DFT results

Zn4ScTe6 (C2/m) by r²SCAN+rVV10 => maximum magnetic moment on an individual atom 0.14 Bohr magnetons, saturation magnetisation μ_0M_s 0.00 T, FM stabilisation energy against the most favourable competing order -13.9 meV per magnetic atom
Mg6Cd6Sn12BiP23 (P1), (001) surface by r²SCAN (remark: may be polar) => surface energy γ 0.78 J m-2